r²SCAN+rVV10 gives magnesium manganese telluride (MgMnTe$_{4}$) (#14) a Mn 3d orbital occupancy per atom of 5.4, a normalized first moment of the occupied Mn 3d projected density of states about the VBM of -3.56 eV, a Te 5s orbital occupancy per atom of 1.9, a normalized first moment of the occupied Te 5s projected density of states about the VBM of -11.63 eV, a Te 5p orbital occupancy per atom of 4.6 and a normalized first moment of the occupied Te 5p projected density of states about the VBM of -3.23 eV. r²SCAN+rVV10 gives rubidium cerium bismuth telluride (Rb$_{3}$Ce$_{2}$BiTe$_{6}$) (#12) a Bi–Te nearest-neighbor distance of 3.17 angstrom, a Ce–Te nearest-neighbor distance of 3.21 angstrom and a Rb–Te nearest-neighbor distance of 3.63 angstrom. r²SCAN+rVV10 predicts that intermetallic ThBi$_{2}$ (#129) has a nearest-neighbour Bi–Bi distance of 3.20 angstrom and a Th–Bi nearest-neighbor distance of 3.29 angstrom. r2SCAN predicts that intermetallic Pd$_{3}$Au$_{4}$Zn (#12) has an intensity reflection coefficient at 450 nm of 56 %, an intensity reflection coefficient at 550 nm of 64 %, an intensity reflection coefficient at 633 nm of 67 % and an intensity reflection coefficient at 650 nm of 68 %.